With transition-state theory on ωB97M-V//r2SCAN+rVV10, we obtain for dimethylbis(methylcyclopentadienyl)hafnium adsorbed on a full inhibitor layer of acetylacetone (enol) (bound by Hacac + OH* → C5H7O2* + H2O; 3.3 per nm²) on OH-terminated amorphous HfO$_{2}$ (6.7 OH nm⁻²) (1.19 nm² periodic slab model) (remark: not checked against measurements; one patch of a glass that a learned potential made; with estimated vibrations) an Arrhenius desorption activation energy of the intact molecule at 250 °C of 0.71 eV, a log10 k$_{des}$ (k$_{des}$ in s⁻¹) for desorption of the intact molecule at 150 °C of 9.8, a log10 k$_{des}$ (k$_{des}$ in s⁻¹) for desorption of the intact molecule at 250 °C of 11.5 and a log10 k$_{des}$ (k$_{des}$ in s⁻¹) for desorption of the intact molecule at 350 °C of 12.6. Calculations on HfCl4 adsorbed on a full inhibitor layer of aniline (bound by aniline → aniline*; 0.9 per nm²) on amorphous Al$_{2}$O$_{3}$ bearing 7.2 fluorine atoms per square nanometer (1.11 nm² periodic slab model) with transition-state theory on r2SCAN+rVV10 (remark: not checked against measurements; one patch of a glass that a learned potential made; the slab has a lower form; with estimated vibrations) yield an Arrhenius desorption activation energy of the intact molecule at 250 °C of 1.37 eV, a base-10 logarithm of the Arrhenius A factor for non-dissociative desorption in s⁻¹ at 250 °C of 18.1, a log10 k$_{des}$ (k$_{des}$ in s⁻¹) for desorption of the intact molecule at 150 °C of 1.7, a log10 k$_{des}$ (k$_{des}$ in s⁻¹) for desorption of the intact molecule at 250 °C of 4.9 and a log10 k$_{des}$ (k$_{des}$ in s⁻¹) for desorption of the intact molecule at 350 °C of 7.0. Calculations on MoCl5 adsorbed on a full inhibitor layer of pinacolborane (bound by HBpin → BC6H12O2* + ½ H2; 2.7 per nm²), less one molecule per cell, on clean W(110) surface (1.48 nm² periodic slab model) with transition-state theory on rev-vdW-DF2//r2SCAN+rVV10 (remark: not checked against measurements; with estimated vibrations) yield an Arrhenius desorption activation energy of the intact molecule at 400 °C of 6.03 eV, a log10 k$_{des}$ (k$_{des}$ in s⁻¹) for desorption of the intact molecule at 250 °C of -39.4, a log10 k$_{des}$ (k$_{des}$ in s⁻¹) for desorption of the intact molecule at 400 °C of -26.5 and a log10 k$_{des}$ (k$_{des}$ in s⁻¹) for desorption of the intact molecule at 550 °C of -18.2. Calculations on H2 adsorbed on TiN(111), with a full layer of O in the places of the next N, and H on one O in three, carrying the product of O-H* + Mo(MeCp)(CO)2(NO) → O-Mo(CO)2(NO)* + MeCpH (0.93 nm² periodic slab model) with transition-state theory on optB88-vdW//r2SCAN+rVV10 (remark: not checked against measurements) yield an Arrhenius desorption activation energy of the intact molecule at 250 °C of 0.04 eV, a log10 k$_{des}$ (k$_{des}$ in s⁻¹) for desorption of the intact molecule at 150 °C of 12.4, a log10 k$_{des}$ (k$_{des}$ in s⁻¹) for desorption of the intact molecule at 250 °C of 12.5, a log10 k$_{des}$ (k$_{des}$ in s⁻¹) for desorption of the intact molecule at 350 °C of 12.6 and a log10 k$_{des}$ (k$_{des}$ in s⁻¹) for desorption of the intact molecule at 450 °C of 12.6. With transition-state theory on rev-vdW-DF2//r2SCAN+rVV10, we obtain for bis(ethylcyclopentadienyl)ruthenium adsorbed on a full inhibitor layer of (3-aminopropyl)triethoxysilane (bound by APTES → SiC9H22NO3* + ½ H2; 1.3 per nm²), less one molecule per cell, on clean Ru(0001) surface (1.57 nm² periodic slab model) (remark: not checked against measurements; with estimated vibrations) an Arrhenius desorption activation energy of the intact molecule at 250 °C of 1.67 eV, a log10 k$_{des}$ (k$_{des}$ in s⁻¹) for desorption of the intact molecule at 150 °C of -1.4, a log10 k$_{des}$ (k$_{des}$ in s⁻¹) for desorption of the intact molecule at 250 °C of 2.4 and a log10 k$_{des}$ (k$_{des}$ in s⁻¹) for desorption of the intact molecule at 350 °C of 5.0. Calculations on tricarbonyl(trimethylenemethane)ruthenium adsorbed on a full inhibitor layer of benzoic acid (bound by PhCOOH + OH* → C7H5O2* + H2O; 3.4 per nm²), less one molecule per cell, on OH-terminated amorphous SiO$_{2}$ (4.1 OH nm⁻²) (1.45 nm² periodic slab model) with transition-state theory on rev-vdW-DF2//r2SCAN+rVV10 (remark: not checked against measurements; one patch of a glass that a learned potential made; the slab has a lower form; with estimated vibrations) yield an Arrhenius desorption activation energy of the intact molecule at 250 °C of 0.64 eV, a log10 k$_{des}$ (k$_{des}$ in s⁻¹) for desorption of the intact molecule at 150 °C of 9.9, a log10 k$_{des}$ (k$_{des}$ in s⁻¹) for desorption of the intact molecule at 250 °C of 11.3 and a log10 k$_{des}$ (k$_{des}$ in s⁻¹) for desorption of the intact molecule at 350 °C of 12.3. Calculations on tricarbonyl(2,3-dimethylbutadiene)ruthenium adsorbed on a-Si$_{3}$N$_{4}$ with 4.3 F/nm² and 4.3 NH/nm² (1.16 nm² periodic slab model) with transition-state theory on optB88-vdW//r2SCAN+rVV10 (remark: not checked against measurements; one patch of a glass that a learned potential made; the slab has a lower form) yield an Arrhenius desorption activation energy of the intact molecule at 250 °C of 0.85 eV, a log10 k$_{des}$ (k$_{des}$ in s⁻¹) for desorption of the intact molecule at 150 °C of 7.8, a log10 k$_{des}$ (k$_{des}$ in s⁻¹) for desorption of the intact molecule at 250 °C of 9.7, a log10 k$_{des}$ (k$_{des}$ in s⁻¹) for desorption of the intact molecule at 350 °C of 11.0 and a log10 k$_{des}$ (k$_{des}$ in s⁻¹) for desorption of the intact molecule at 450 °C of 12.0. With transition-state theory on r2SCAN+rVV10, we obtain for MoO2Cl2 adsorbed on a full inhibitor layer of benzenethiol (bound by PhSH → C6H5S* + ½ H2; 2.0 per nm²), less one molecule per cell, on bare Mo(110) (1.54 nm² cell) (remark: not checked against measurements; with estimated vibrations) an Arrhenius desorption activation energy of the intact molecule at 400 °C of 4.67 eV, a base-10 logarithm of the Arrhenius A factor for non-dissociative desorption in s⁻¹ at 400 °C of 18.2, a log10 k$_{des}$ (k$_{des}$ in s⁻¹) for desorption of the intact molecule at 250 °C of -26.9, a log10 k$_{des}$ (k$_{des}$ in s⁻¹) for desorption of the intact molecule at 400 °C of -16.8 and a log10 k$_{des}$ (k$_{des}$ in s⁻¹) for desorption of the intact molecule at 550 °C of -10.5. Calculations on (benzene)(1,3-cyclohexadiene)ruthenium adsorbed on a full inhibitor layer of aniline (bound by aniline → C6H6N* + ½ H2; 5.4 per nm²), less one molecule per cell, on clean Cu(111) surface (1.48 nm² periodic slab model) with transition-state theory on optB88-vdW//r2SCAN+rVV10 (remark: not checked against measurements; with estimated vibrations) yield an Arrhenius desorption activation energy of the intact molecule at 250 °C of 0.72 eV, a log10 k$_{des}$ (k$_{des}$ in s⁻¹) for desorption of the intact molecule at 150 °C of 9.3, a log10 k$_{des}$ (k$_{des}$ in s⁻¹) for desorption of the intact molecule at 250 °C of 11.0 and a log10 k$_{des}$ (k$_{des}$ in s⁻¹) for desorption of the intact molecule at 350 °C of 12.1.